First-principles data

| formula | system | method | remark | result |
|---|---|---|---|---|
| Al1 N1 | missing Al atom (VAl), minimum-energy configuration at every charge state | HSE06 | not checked against measurements | thermodynamic transition level ε(-1/-2) relative to the valence band maximum at a hydrostatic volumetric strain of -1.5% 2.419 eV; thermodynamic transition level ε(-1/-2) relative to the valence band maximum at a hydrostatic volumetric strain of +1.5% 2.353 eV; Fermi level above E_V at which the stable charge state changes between -1 and -2, with -2% biaxial strain in the (001) plane 2.589 eV; Fermi level above E_V at which the stable charge state changes between -1 and -2, with +2% biaxial strain in the (001) plane 2.128 eV; defect level E(-1/-2) − E_v in the most stable orientation, uniaxially stressed along [100] to -1% strain 2.432 eV; defect level E(-1/-2) − E_v in the most stable orientation, uniaxially stressed along [100] to +1% strain 2.343 eV |
| Si | C interstitial defect (C_i), minimum-energy configuration at every charge state | HSE06 | - | thermodynamic transition level ε(+1/0) relative to the valence band maximum at a hydrostatic volumetric strain of -1.5% 0.287 eV; thermodynamic transition level ε(+1/0) relative to the valence band maximum at a hydrostatic volumetric strain of +1.5% 0.317 eV; defect level (+1/0) above E_v with -2% biaxial strain in the (001) plane, in the energetically preferred orientation 0.135 eV; defect level (+1/0) above E_v with +2% biaxial strain in the (001) plane, in the energetically preferred orientation 0.089 eV; defect level E(+1/0) − E_v in the most stable orientation, uniaxially stressed along [110] to -1% strain 0.216 eV; defect level E(+1/0) − E_v in the most stable orientation, uniaxially stressed along [110] to +1% strain 0.261 eV |